DFT results

Formula, Case, Functional, Remark, Result
parallel bilayer of SnS2 on GaS with its upper layer shifted 5/6 of the cell's long diagonal from AbbA AbC stacking, "sites lettered from the bottom, anions in capitals, strained to a common lattice, AbbA BcA is at 1/3", r2SCAN+rVV10, not checked against measurements, energy measured from the AbbA BcA stacking sequence 42.83 meV per unit cell; interlayer distance between facing atomic planes 3.519 Å; electrostatic potential difference (vacuum above minus vacuum below) -13.7 mV
a parallel bilayer of SnSe2 on GaSe in AbbA AbC stacking, "sites lettered from the bottom, anions in capitals, strained to a common lattice", DFT-LDA, not checked against measurements, energy measured from the AbbA BcA stacking sequence 68.48 meV per unit cell; interlayer distance between facing atomic planes 3.737 Å; electrostatic potential difference (vacuum above minus vacuum below) -79.1 mV
parallel bilayer of PtSe2 on GaSe midway between AbbA BcA and AbbA CaB stacking, "bottom-up stacking notation, uppercase anions, strained into a commensurate 1×1 cell", optB86b-vdW, not checked against measurements; sensitive to the choice of valence shells, energy measured from the AbbA BcA stacking sequence 18.15 meV per unit cell; interlayer distance between facing atomic planes 3.189 Å
parallel bilayer of CdI2-type PbCl2 on InSe with its upper layer shifted 1/6 of the cell's long diagonal from AbbA AbC stacking, "sites lettered from the bottom, anions in capitals, strained to a common lattice, AbbA BcA is at 1/3", r2SCAN+rVV10, not checked against measurements, energy measured from the AbbA BcA stacking sequence 48.50 meV per unit cell; interlayer distance between facing atomic planes 3.475 Å; electrostatic potential difference (vacuum above minus vacuum below) 40.0 mV
parallel bilayer of CdBr2 on InSe midway between AbbA BcA and AbbA CaB stacking, "bottom-up stacking notation, uppercase anions, strained into a commensurate 1×1 cell", r2SCAN+rVV10, not checked against measurements, energy measured from the AbbA BcA stacking sequence 15.48 meV per unit cell; interlayer distance between facing atomic planes 3.305 Å; electrostatic potential difference (vacuum above minus vacuum below) 60.4 mV
parallel bilayer of SnS2 on GaSe in AbbA AbC stacking, "bottom-up stacking notation, uppercase anions, strained into a commensurate 1×1 cell", optB86b-vdW, not checked against measurements; sensitive to the choice of valence shells, energy measured from the AbbA BcA stacking sequence 78.77 meV per unit cell; interlayer distance between facing atomic planes 3.755 Å
parallel bilayer of HfSe2 on GaSe in AbbA AbC stacking, "bottom-up stacking notation, uppercase anions, strained into a commensurate 1×1 cell", rev-vdW-DF2, not checked against measurements; sensitive to the choice of valence shells, energy measured from the AbbA BcA stacking sequence 73.56 meV per unit cell; interlayer distance between facing atomic planes 3.737 Å
a parallel bilayer of HfS2 on GaS in AbbA AbC stacking, "sites lettered from the bottom, anions in capitals, strained to a common lattice", r2SCAN+rVV10, not checked against measurements, energy measured from the AbbA BcA stacking sequence 67.58 meV per unit cell; interlayer distance between facing atomic planes 3.686 Å; electrostatic potential difference (vacuum above minus vacuum below) -105.4 mV
parallel bilayer of PtS2 on GaS midway between AbbA BcA and AbbA CaB stacking, "bottom-up stacking notation, uppercase anions, strained into a commensurate 1×1 cell", r2SCAN+rVV10, not checked against measurements, energy measured from the AbbA BcA stacking sequence 17.46 meV per unit cell; interlayer distance between facing atomic planes 3.199 Å; electrostatic potential difference (vacuum above minus vacuum below) -124.3 mV
a parallel bilayer of CdI2-type CaCl2 on InSe in AbbA AbC stacking, "sites lettered from the bottom, anions in capitals, strained to a common lattice", optB86b-vdW, not checked against measurements; sensitive to the choice of valence shells, energy measured from the AbbA BcA stacking sequence 70.21 meV per unit cell; interlayer distance between facing atomic planes 3.749 Å
parallel bilayer of ZrS2 on GaSe with its upper layer shifted 7/12 of the cell's long diagonal from AbbA AbC stacking, "sites lettered from the bottom, anions in capitals, strained to a common lattice, AbbA BcA is at 1/3", r2SCAN+rVV10, not checked against measurements, energy measured from the AbbA BcA stacking sequence 17.71 meV per unit cell; interlayer distance between facing atomic planes 3.262 Å; electrostatic potential difference (vacuum above minus vacuum below) -25.7 mV